Simulation summary

According to PBEsol, NaAgS [Cmme] has a transverse speed of sound in a polycrystal of 1.385 km/s and an elastic Debye temperature of 162.6 K.